Calculations on the band of the symmetric Si-H stretch of SiH2 bonded to two Si (one mode per cell) at the reacting site after the step Si2H6(g) → Si2H5* + H* (at an adatom and the nearest rest atom (bare Si and bare Si)) on clean Si(111)-2×2 with adatoms (1.5 nm² cell) with PBEsol (remark: not checked against measurements; the product may have lower forms; rough, from few k-points) yield an infrared intensity per cell, sum of the two in-plane polarizations of 68 km/mol.
With PBEsol, we obtain for the band of the scissor of NH2 bonded to Hf (one mode per cell) at the reacting site after the step O-HfCl3* + NH3 → O-HfCl2(NH2)* + HCl (earlier: HfCl4 binds at O-H and loses Cl as HCl) on hydroxylated (101) face of α-cristobalite SiO₂ with 4.9 OH nm⁻² present as single silanols (1.6 nm² cell) (remark: not checked against measurements; the product may have lower forms; rough, from few k-points) an infrared intensity per cell, sum of the two in-plane polarizations of 47 km/mol.
Calculations on the band of the twist of CH2 bonded to two C (one mode per cell) at the reacting site after the step N-H* + Si(nPr)Cl3 → N-Si(nPr)Cl2* + HCl on β-Si₃N₄(0001) with NH₂ and NH coverages of 6.0 and 6.0 nm⁻² (1.5 nm² cell) with PBEsol (remark: not checked against measurements; the product may have lower forms; rough, from few k-points) yield an infrared intensity per cell, sum of the two in-plane polarizations of 1.3 km/mol.